Simulation summary

## orthorhombic PbNa2Br4 [Cmmm, No. 65]
r2SCAN meta-GGA results
hole mass (harmonic mean over directions): 1.333 m_e

## trigonal ZrLiRbF6 [P312, No. 149]
HSE06 hybrid DFT results
remark: doubtful
hole mass (harmonic mean over directions): 6.377 m_e

## rhombohedral ordered Hf0.25Zr0.75Cl2 [R3m, No. 160]
BEEF-vdW results
hole mass (harmonic mean over directions): 0.679 m_e
shear modulus (Hill average): 18.66 GPa
Young's modulus (Hill average): 47.00 GPa
elastic constant C11: 125.6 GPa
elastic constant C12: 21.94 GPa
elastic constant C13: 8.82 GPa

## rhombohedral CdSiBr6 [R-3, No. 148]
DFT-LDA results
remark: doubtful
hole mass (harmonic mean over directions): 1.374 m_e

## monoclinic TlSbCl6 [C2/m, No. 12]
DFT (PBEsol) results
hole mass (harmonic mean over directions): 1.553 m_e
shear modulus (Hill average): 3.12 GPa
Young's modulus (Hill average): 8.09 GPa
Poisson's ratio (Hill average): 0.298
longitudinal speed of sound in a polycrystal: 1.742 km/s

## triclinic TlPS2Se2 [P1, No. 1]
HSE06 hybrid DFT results
remark: doubtful
hole mass (harmonic mean over directions): 0.726 m_e

## triclinic SnCa3Ge2Te6 [P1, No. 1]
optB88-vdW results
remark: doubtful
hole mass (harmonic mean over directions): 0.221 m_e

## LiAgIn2Se3Te [P1]
DFT (PBEsol) results
hole mass (harmonic mean over directions): 0.240 m_e
shear modulus (Hill average): 13.39 GPa
Young's modulus (Hill average): 35.98 GPa
Poisson's ratio (Hill average): 0.344
longitudinal speed of sound in a polycrystal: 3.267 km/s

## cubic TlPtNb [F-43m, No. 216]
DFT-LDA results
hole mass (harmonic mean over directions): 0.200 m_e

## orthorhombic ordered In0.8Al0.2As [Imm2, No. 44]
mBJ results
hole mass (harmonic mean over directions): 0.167 m_e

## rhombohedral TaLaCa2O6 [R-3, No. 148]
r2SCAN meta-GGA results
hole mass (harmonic mean over directions): 2.871 m_e

## Cd3HgSSe2Te [Cm]
HSE06 hybrid DFT results
hole mass (harmonic mean over directions): 0.236 m_e
energy of mixing from Cd4SSe2Te and Hg4SSe2Te in the I-42m structure: 1.189 meV/atom

## monoclinic Ta2AlLuO8 [P2/m, No. 10]
DFT (PBEsol) results
hole mass (harmonic mean over directions): 2.304 m_e
shear modulus (Hill average): 101.1 GPa
Young's modulus (Hill average): 261.3 GPa
Poisson's ratio (Hill average): 0.292
longitudinal speed of sound in a polycrystal: 6.425 km/s

## BaTiIrIn [F-43m]
r2SCAN meta-GGA results
remark: doubtful: the gap is so narrow that the bands may be inverted
hole mass (harmonic mean over directions): 0.242 m_e

## tetragonal Ti2N2O [I4/mmm, No. 139]
DFT (PBEsol) results
remark: doubtful
hole mass (harmonic mean over directions): 0.509 m_e

## monoclinic InBiNa2Se4 [P2/m, No. 10]
DFT (PBEsol) results
hole mass (harmonic mean over directions): 0.681 m_e
shear modulus (Hill average): 22.93 GPa
Young's modulus (Hill average): 57.55 GPa
Poisson's ratio (Hill average): 0.255
longitudinal speed of sound in a polycrystal: 3.510 km/s